r²SCAN gives the V-Ru-Ag compound VRuAg₂ (P4/nmm) a unscreened plasma energy of free electrons of 5.21 eV, a least unscreened plasma energy over polarisations of 3.21 eV, a lowest plasmon of 10.10 eV, a plasmonic quality −ε1/ε2 at 633 nm of 0.25, a sunlight absorbed by an opaque piece of 32 % and a daylight through a 10 nm film of 17 %.
r²SCAN+rVV10 predicts that PbEu₂S₃ (lead europium sulfide) (P3̄m1) has a plasma frequency of 0.45 eV, a rms Fermi velocity of 1.65 ×10⁵ m/s, a resistivity times mean free path of 514 ×10⁻¹⁶ Ω m², a lowest plasma frequency of 0.27 eV, a highest plasma frequency of 0.52 eV and a resistivity times mean free path along best axis of 399 ×10⁻¹⁶ Ω m².
r²SCAN predicts that the Zr-Ti-Ga compound Zr₄TiGa₃ (Pmm2) has a magnetic moment of 0.00 μB per atom.
r²SCAN predicts that the Sr-Pd-Ga compound SrPd₄Ga₆ (P6̄m2) has a states at the Fermi level of 0.30 per eV per atom.
r²SCAN gives the Ti-Cu-Zn compound Ti₃Cu₂Zn (P4/mmm) a shear modulus of 51.2 GPa, a Young's modulus of 136 GPa, a Poisson ratio of 0.33, a density of 6.31 g/cm³, a hydrostatic bulk modulus of 130 GPa and a universal anisotropy index of 2.2.
r²SCAN+rVV10 gives (NH₄)₂PO₃F (Pna2₁) an electrons per atom (filled shells, N 2p) of 4.3, a band centre from the valence band top (filled shells, N 2p) of -6.60 eV, an electrons per atom (filled shells, H 1s) of 0.5, a band centre from the valence band top (filled shells, H 1s) of -6.85 eV, an electrons per atom (filled shells, P 3p) of 1.1 and a band centre from the valence band top (filled shells, P 3p) of -4.46 eV.
r²SCAN predicts that La₂MgGe₂ (lanthanum magnesium germanide) (P4/mbm) has a mean interband ε2 from 800 to 2500 nm of 14.
r²SCAN+rVV10 predicts that the Sr-Pd-Cu compound Sr₆Pd₂Cu (C2/m) has a quadrupole coupling size (Cu) of 2.80 MHz and a highest NQR line (Cu) of 1.41 MHz.
r²SCAN+rVV10 predicts that BaSbBr (P2₁/m) has a field gradient Vzz (Ba) of -3.05 ×10²¹ V/m², a field gradient's asymmetry (Ba) of 0.73, a quadrupole coupling size (Ba) of 17.4 MHz, a highest NQR line (Ba) of 9.43 MHz, a field gradient Vzz (Sb) of -49.2 ×10²¹ V/m² and a field gradient's asymmetry (Sb) of 0.18.
r²SCAN gives CeAg₂Ge₂ (cerium silver germanide) (I4/mmm) a permittivity at 633 nm (ε1) of 0.31 and a permittivity at 633 nm (ε2) of 18.
r²SCAN+rVV10 gives CuSnSb₂ (copper tin antimonide) (I4̄2d) a colour CIELAB (L*) of 65, a colour CIELAB (a*) of -1, a colour CIELAB (b*) of -6 and a colour CIELAB (C*) of 6.
r²SCAN predicts that the Zr-Sn-Bi compound Zr₆SnBi₂ (P6̄2m) has a mean interband ε2 from 800 to 2500 nm of 37.
r²SCAN+rVV10 gives BaPrAgSe2S (Cmcm) an electron effective mass of 0.61 electron masses.
r²SCAN gives the Ni-In-Ga compound NiInGa (F4̄3m) (remark: metallic, and in good metals electrons carry most of the heat) a bulk over shear modulus of 2.76, a longitudinal sound speed of 4.45 km/s, a transverse sound speed of 2.20 km/s, a mean sound speed of 2.47 km/s, a Debye temperature of 284 K and a minimum lattice thermal conductivity of 0.74 W/(m K).
r²SCAN+U predicts that KTl₂Ni₂F₇ (potassium thallium nickel fluoride) (I4/mmm) has a sizes of spin moments (with spin-orbit coupling, Ni) of 1.73 μB.
r²SCAN predicts that Zn₂MnPd₂O₈ (zinc manganese palladium oxide) (C2/m) has a mean Bader charge (Zn) of 1.40 e, a mean Bader charge (Mn) of 1.97 e, a mean Bader charge (Pd) of 1.52 e and a mean Bader charge (O) of -0.97 e.